Within ωB97X-D3(BJ), the gas-phase ligand exchange Hf(N(CH3)2)4 + Al(CH3)2Cl → Hf(N(CH3)2)3Cl + Al(N(CH3)2)(CH3)2 is found to have a distance between the Hf and N atoms of the reacting bond in the first reactant of 2.05 angstrom, a Mayer bond index for the Hf-N bond that reacts in the first reactant of 1.04, a Hirshfeld atomic charge on hafnium in reactant 1 of 0.70 e, an Al–Cl bond length (reacting bond, second reactant) of 2.11 angstrom, an Al-Cl Mayer BO (reacting bond, reactant 2) of 1.14 and a Hirshfeld charge at the Al center of the second reactant of 0.58 e.

a ferroelectric Pca2_1 ZrO2(001) film sandwiched between B-terminated TiB2(0001) electrodes under short-circuit conditions (8 cation planes thick, AlB2-type TiB2 strained to fit the film, abrupt single-domain model, polarization counted from cubic fluorite) was studied in TASK on r2SCAN+rVV10 geometries (remark: the same calculation in r2SCAN+rVV10 missed its lab check; includes any change in the interface's bonding), where its ΔφBn on switching P from pointing toward the electrode to pointing away from it equals -0.76 eV.

Within RPBE, interstitial B at the prismatic ⟨a⟩ edge dislocation in Co [P63/mmc] (Burgers vector 1/3⟨11-20⟩, line along [0001], glide plane (1-100), one defect per 8.2 Å of line) (remark: the same calculation in r2SCAN missed its lab check in other metals) is found to have a binding energy to the dislocation (positive = attractive) of 1.08 eV.

Within RPBE on rescaled r2SCAN geometries, an extra He atom in amorphous Ti35Al15N50 (mean over cells, most stable site half filled in equilibrium with ideal He gas) (remark: not checked against measurements; the glass itself settled at a site, which makes this unsure; a most stable site has a host atom moved to another place, and a lower one may have been missed; a learned potential made the glass) is found to have a log10 of the gas pressure in bar at 25 °C of 19.6, a log10 of the gas pressure in bar at 100 °C of 16.8 and a log10 of the gas pressure in bar at 400 °C of 11.8.